1. a shorted capacitor of tetragonal (P42/nmc) Hf0.5Zr0.5O2 (100) between Ir(110) electrodes, 8 cation planes thick, ordered alloy, clamped to the polar phase's lattice, pseudocubic indices, fourfold axis in the plane along the polar phase's long axis, fcc Ir strained to fit the film, abrupt single-domain model: TASK on r²SCAN+rVV10 geometries (remark: the same calculation in HSE06 missed its lab check) interfacial E$_{C}$ − E$_{F}$ (top and bottom average) 2.35 eV, hole barrier height averaged over both interfaces 3.21 eV
2. pristine InP(110), surface In atom (bonded to 3 P, and to N of the adsorbate; 0.2 Å below the adsorbate-free surface's top heavy atom; one of 2 alike) beside reacted Sn(NMe2)4 (split into C6H18N3Sn (on In) and C2H6N (on P)), surface coverage 0.68 nm⁻²: HSE06 ΔSCF on r²SCAN+rVV10 geometries (remark: its lab check passed, but had no case like this; its calibration, in a metal, may not carry over; other products may be lower) In 3d5/2 core-level binding energy (CLBE, from the surface's pre-adsorption vacuum level, aligned to one measured peak) 449.20 eV
3. amorphous ternary oxide containing indium and gallium in a mole ratio of 1 to 1, O atom (bonded to 2 In and 1 Ga; 3.15 Å from the defect) at interstitial H (charge -1; as a hydroxyl; nearest metals Ga at 2.6 Å, In at 2.6 Å, In at 2.6 Å, Ga at 3.1 Å and In at 3.2 Å): LAK on r²SCAN geometries (remark: such values missed their lab check; a learned potential made the glass; it may ionize in a larger cell; metals trap two of the electrons, and in HSE06 such forms are almost never as stable as charge +1; includes a lasting rearrangement of the glass) NQCC C_Q for ¹⁷O 3.00 MHz
4. the gas-phase insertion SiH2I2 + SiHCl → SiH2ClSiHI2: transition-state theory with Eckart tunneling on PBE0-D3(BJ)//ωB97X-D3(BJ) (remark: the same calculation in ωB97M-V missed its lab check on rates; may be far slower at low pressure) log10 rate constant (cm3 molecule-1 s-1, 100 °C, high-P limit) -10.8, log10 rate constant (cm3 molecule-1 s-1, 200 °C, high-P limit) -11.6, log10 rate constant (cm3 molecule-1 s-1, 300 °C, high-P limit) -12.1, log10 rate constant (cm3 molecule-1 s-1, 400 °C, high-P limit) -12.4
5. fluorinated anatase TiO2(101), with 5.2 terminal F and 5.2 bridging F per nm², etch step *TiF + HCl(g) → *TiF-Cl + H (on 1 O), where Cl is shared with Ti (HCl splitting its H-Cl bond), at a site with one Ti that starts bonded to O at 1.86, O at 1.93, O at 1.93, O at 1.96, O at 2.00 and F at 1.98 Å, 1.16 nm² cell: rev-vdW-DF2//r²SCAN+rVV10 (remark: not checked against measurements; a lower path may exist) barrier height ΔE‡ above the adsorbed pre-reaction complex 1.96 eV, E(TS) − E(separated reactants) 1.78 eV, reverse barrier 0.62 eV, effective barrier (largest energy rise from an earlier to a later state along the pathway) 1.96 eV
6. N_O near the a-SiO$_{2}$/a-InGaZnO$_{4}$ interface, d$_{int}$ = 6.3 Å (in a-InGaZnO$_{4}$, from interface #2): HISS (remark: one site in one model; the glass itself may hold the carrier; includes a wider rearrangement of the stack; an unsure charge correction; the same calculation in HSE06 missed its lab check) (+3/+2) charge transition level above the VBM of amorphous InGaZnO$_{4}$ 2.75 eV
7. amorphous ternary oxide containing indium and zinc in a mole ratio of 1 to 5, Zn atom (bonded to 4 O at 1.93 to 2.08 Å), undefected host, quenched structure no. 4: HSE06 on r²SCAN geometries (remark: such values missed their lab check; a learned potential made the glass; the sign means little, as η is near 1) zinc-67 quadrupolar coupling C_Q 24.1 MHz
8. gas-phase dissociative ionization e⁻ + CoCp(C2Me2)(CO) → Co(C2Me2)(CO) + Cp⁺ + 2 e⁻, C2Me2: 2-butyne: B2GP-PLYP-D3(BJ)//ωB97X-D3(BJ) (remark: not checked against measurements; the double hybrid and the other functionals disagree; spin-contaminated; an electronic state is unsure) reaction threshold energy from thermochemistry at 0 K 12.95 eV